First-principles data

When Mg on Al's site in TiAl3 (I4/mmm) (the lowest of the inequivalent sites) is calculated with r2SCAN meta-GGA, the Bader charge on Mg is 1.48 e, the μ(Mg) is 0.0 μB, the Ω_rel is 5.0 Å³, the nearest Mg–Ti separation is 2.78 Å and the nearest Mg–Al separation is 2.88 Å.

When slip by 1/2[1-11] on (110) in RuAl (Pm3̄m) (3% out-of-plane tensile strain, with work against the resulting constant stress counted in the energy) is calculated with RPBE on r2SCAN geometries (remark: not checked against measurements), the unstable stacking energy, atoms relaxed laterally as well as along the fault normal is 691 mJ/m².

When an O atom (bonded to 3 Ga; 3.38 Å from the defect) at interstitial H (charge +1; as a hydroxyl; nearest metals In at 2.5 Å, Ga at 2.5 Å, In at 2.6 Å, Ga at 3.0 Å and Ga at 3.0 Å) in amorphous In-Ga-Zn-O (In:Ga:Zn = 1:2:1) is calculated with r2SCAN meta-GGA (remark: not checked against measurements; a learned potential made the glass; includes a lasting rearrangement of the glass; without the cell's charged background, about 0.2 eV higher per unit of positive charge; with the core hole its sign may differ), the O 1s binding energy shift without final-state effects, relative to the O average in the defect-free film is 0.69 eV and the initial-state chemical shift of the O 1s XPS binding energy from the same atom's defect-free value is 0.07 eV.

We ran GGA-PBEsol on the solute Sn on the (0001) surface of Ru (P6₃/mmc) (close-packed A step with fourfold microfacet, stepped (011̄9) without reconstruction (A and B steps alternate, average terrace width 10.5 Å), substitutional Sn_Ru in the step-edge row, 8.1 Å of step per Sn) and found that its z − z(unrelaxed step edge) is 0.23 Å, its signed horizontal distance from the ideal, unrelaxed step edge (downhill positive) is 0.05 Å and its nearest Sn–Ru separation is 2.77 Å.

When a recoiling Si atom in SiGe (F4̄3m) (144-atom cell, T = 0 K, struck atom bound to 4 Ge atoms, initial momentum tilted about 3° from [100] and 53° from the direction of a bonding partner, Ge atom 4.2 Å forward along the recoil axis at a lateral offset of 1.8 Å) is calculated with r2SCAN molecular dynamics, the peak kinetic energy of any non-PKA atom (6.91 eV recoil) is 0.9 eV, the peak kinetic energy of any non-PKA atom (9.95 eV recoil) is 1.5 eV, the peak kinetic energy of any non-PKA atom (11.9 eV recoil) is 1.8 eV, the peak kinetic energy of any non-PKA atom (14.3 eV recoil) is 1.8 eV, the peak kinetic energy of any non-PKA atom (17.2 eV recoil) is 2.8 eV and the peak kinetic energy of any non-PKA atom (18.8 eV recoil) is 4.1 eV.

When [Fe(NH₃)₂(OH)(H₂O)₃]²⁺ in aqueous solution (total spin 5/2 in an octahedral environment) is calculated with ωB97M-V/SMD//B3LYP-D4 with no outer waters, the Wiberg index of the iron–ammine bond is 0.29, the iron–hydroxo Wiberg bond order (WBO) is 0.69, the minimum Fe–water Wiberg bond order is 0.15 and the highest WBI among the Fe–H2O bonds is 0.19.

We ran DD-RSH-CAM on Cr on Ga's site in β-Ga2O3 (C2/m) (on the 4i site with 6 O neighbours at a mean 2.00 Å) (remark: this method missed its lab check) and found that its lower end of the stable charge-state range is 0.00 e.

We ran r2SCAN with semicore states on an In atom (bonded to 5 O at 2.06 to 2.25 Å) in InGaZnO₄ (amorphous, low density, 5.53 g/cm³) (quenched, defect-free, sample ID 7) (remark: such values missed their lab check, which had only other elements; a learned potential made the glass) and found that its ¹¹⁵In quadrupolar coupling constant C_Q is 154 MHz.

We ran B2GP-PLYP-D3(BJ)//ωB97X-D3(BJ) on gaseous BiPh2 (name: diphenylbismuth) (remark: not checked against measurements) and found that its first vertical ionization energy is 6.63 eV, its adiabatic IP is 6.58 eV, its vertical electron affinity is 1.37 eV, its adiabatic EA is 1.48 eV and its anion VDE is 1.46 eV.

We ran ωB97M-V/SMD//B3LYP-D4 on the Ge(OH)₃-GeH₃ + HO₂⁻ reaction (aqueous Ge-Ge oxidation, cluster model of Ge) (3 more waters included explicitly, 1 mol dm⁻³ etchant, oxidation proceeds stepwise) (remark: this method missed its lab check) and found that its electronic energy change on forming the reactant complex from the isolated reactants is -60.3 kJ mol⁻¹, its relative electronic energy of TS1 (Ge–O bond forming, separated reactants = 0) is -46.6 kJ mol⁻¹, its electronic energy ΔE of the addition intermediate referenced to the free reactants is -67.1 kJ mol⁻¹ and its electronic energy of the post-reaction complex with respect to the separated reactants is -437.3 kJ mol⁻¹.

We ran r2SCAN meta-GGA on an O atom (neighbours Ga at 1.86 Å (which has 4 O), Ga at 1.95 Å (4 O), Ga at 2.02 Å (4 O); 2.91 Å from the defect) at an O vacancy (charge +1; the missing O was bonded to 2 Ga and 1 Zn; nearest metals Ga at 1.8 Å, Ga at 2.1 Å, Zn at 2.4 Å, Ga at 2.8 Å and Ga at 3.2 Å) in amorphous Ga-Zn-O with Ga:Zn = 5:1 (remark: not checked against measurements; a learned potential made the glass; this form is never the stable one in HSE06) and found that its A_iso(¹⁷O) is -144 MHz, its principal value of A(¹⁷O) with the smallest magnitude is -136 MHz, its oxygen-17 principal hyperfine parameter A of intermediate magnitude is -137 MHz and its principal value of A(¹⁷O) with the largest magnitude is -160 MHz.

When an F atom (in F6Mo; bonded to Mo; one of 2 alike) of reacted MoF6 (split into F5Mo (on N and Ta) and F (on Ta)) on clean c-TaN(100) with a distorted structure (areal coverage of 0.65 per square nanometer) is calculated with RPBE ΔSCF on r2SCAN+rVV10 geometries (remark: not checked against measurements; the thin slab distorts; the surface is metastable, as it has a lower form; the slab is probably too thin, so it may be 0.4 eV off; other products may be lower), the F 1s binding energy shift relative to F bonded to Mo in gas-phase MoF₆ (work function of the adsorbate-free surface added) is -6.20 eV.

When the gas-phase dissociation SiMe3(NiPr2) → SiMe2(NiPr2) + CH3 is calculated with r2SCAN-D4//ωB97X-D3(BJ) (remark: not checked against measurements), the bond dissociation energy at 0 K is 3.51 eV.

When a threefold-coordinated N with a dangling bond (bonded to two Al and one Ga) near SiO₂/Al₀.₂₅Ga₀.₇₅N interfaces on polar Al₀.₂₅Ga₀.₇₅N faces (N-face Al₀.₂₅Ga₀.₇₅N(0001̄)/SiO₂, interface no. 2, 1.0 Å on the Al₀.₂₅Ga₀.₇₅N side) is calculated with HSE06 hybrid DFT (remark: one site in one model), the net spin magnetic moment in charge state -1 is 0.00 μB, the shortest bond distance from the N atom, to a neighbouring Al, charge state -1 is 1.797 Å and the Q(N) from IAO analysis, charge state -1 is -1.06 e.

We ran rev-vdW-DF2//r2SCAN+rVV10 on the reaction [C4H10O3P]* + Mo(cht)(CO)3 → [C4H10O3P]Mo(cht)(CO)2* + CO (Mo(cht)(CO)3 = tricarbonyl(cycloheptatriene)molybdenum) at a full inhibitor layer of butylphosphonic acid (bound by BuPO3H2 + OH* → PC4H10O3* + H2O; 3.4 per nm²) on amorphous SiO2 with 4.1 OH per nm² (1.45 nm² cell) (remark: not checked against measurements; one patch of a glass that a learned potential made; the slab has a lower form) and found that its ΔE_rxn (separated reactants → adsorbed products) is 0.85 eV.

When the metathesis reaction TaF₅ + AlH₃ → TaHF₄ + AlH₂F in the gas phase is calculated with r2SCAN-D4//ωB97X-D3(BJ) (remark: not checked against measurements), the enthalpy change of the reaction at 298 K is -9.7 kJ mol⁻¹.